First-principles data

Within RPA@r2SCAN, monoclinic Al2ScBN4 (space group Pm, no. 6) (remark: doubtful: the cell and its end members may not have kept one structure) is found to have an energy of mixing from ScAl3N4 and ScB3N4 in the Pm structure of 168.1 meV/atom.